Calculated properties

At the r2SCAN level, Sc3PrS6 (P2_1/m) shows an electron mass (along b) of 0.46 m_e, an electron mass (at 4° from [101]) of 1.0 m_e and an electron mass (at 3° from [10−1]) of 1.6 m_e.

According to r2SCAN, ZnAsF7 (Imma) has a bulk over shear modulus of 1.32, a longitudinal sound speed of 3.21 km/s, a transverse sound speed of 1.97 km/s, a mean sound speed of 2.18 km/s, a Debye temperature of 268 K and a minimum lattice thermal conductivity of 0.68 W/(m K).

At the r2SCAN level, HfAu (P4/nmm) shows a plasma frequency of 4.48 eV, a rms Fermi velocity of 5.66 ×10⁵ m/s, a resistivity times mean free path of 14.8 ×10⁻¹⁶ Ω m², a lowest plasma frequency of 3.71 eV, a highest plasma frequency of 4.82 eV and a resistivity times mean free path along best axis of 12.5 ×10⁻¹⁶ Ω m².

At the r2SCAN level, BiAlAu2 (R-3m) shows a mean Bader basin volume (Au) of 26.0 Å³, a mean Bader basin volume (Al) of 7.7 Å³ and a mean Bader basin volume (Bi) of 25.9 Å³.

At the r2SCAN+rVV10 shifted to the HSE06 gap level, InRb3S3 (C2/m) shows an onset of direct absorption at 1 per μm of 3.57 eV, a calculated onset above band gap of 0.16 eV, an onset of direct absorption at 10 per μm of 4.21 eV, a direct absorption at 589 nm of 0.00 per μm and an efficiency of an ideal solar cell 0.5 μm thick by direct absorption of 1.0 %.

At the r2SCAN+rVV10 level, C9H17NO2 (P-1) shows a volume of 7 Å³ per atom.

According to r2SCAN+rVV10, K2NaBiBr6 (P21/c) has a hole mass (at 2° from [10−1]) of 8.6 m_e, a hole mass (at 22° from the normal to the bc plane) of 13 m_e and a hole mass (along b) of 16 m_e.

According to r2SCAN+rVV10, LuPSe4 (P-1) has a hole mass (at 6° from the normal to the ac plane) of 0.78 m_e, a hole mass (at 9° from c) of 1.6 m_e and a hole mass (at 8° from a) of 3.6 m_e.

According to r2SCAN, La6Zn5In (Cmmm) has a volume of 27 Å³ per atom.

At the HSE06 level, PdCuKS5 (P2_1/m) shows a calculated least direct gap of 2.07 eV and a calculated band gap with spin-orbit coupling of 1.97 eV.

According to r2SCAN+rVV10, Bi2CdCe (I4/mmm) has a magnetisation of 0.12 T and a spin polarisation at Fermi level of 53 %.

At the r2SCAN level, In3AgPtPdY3 (P-6) shows a permittivity at 633 nm (ε1) of 0.00 and a permittivity at 633 nm (ε2) of 21.

At the r2SCAN level, Al2Fe4C (I4_1/amd) shows a permittivity at 633 nm (ε1) of 5.3 and a permittivity at 633 nm (ε2) of 18.

According to r2SCAN, La5Ni2Cu5 (C2/m) has a formation energy of -0.2 eV per atom.

According to r2SCAN+rVV10, SBr4 (Ama2) has a mean electron effective mass of 1.40 electron masses.

At the r2SCAN level, Au2BaF8 (I422) shows a hole mass (in the ab plane) of 3.8 m_e and a hole mass (along c) of 18 m_e.